When trigonal cobalt(II) fluoride (CoF2) (P-3m1) is calculated with r²SCAN+U, the total magnetic moment per atom is 0.5 μ_B/atom.